Computed values

rVV10 run on LaPtI [P-3m1], +2.25% biaxial strain in the (0001) plane, other dimensions held (remark: without LO-TO splitting) finished: highest zone-center phonon frequency = 155 cm⁻¹